Computed values

wurtzite GaN (P63mc, no. 186), Be atom occupying a Ga lattice site, charge 0, spin 1/2, about C3v symmetry, nucleus: Ga with 4 N at 1.94 to 1.95 Å, 4.37 Å from the atom with the most spin, mean of 6 alike; r²SCAN on HSE06 geometries; quadrupole coupling eQVzz/h of ⁶⁹Ga: 2.07 MHz; net spin on the atom (in its Voronoi cell): 0.001 electrons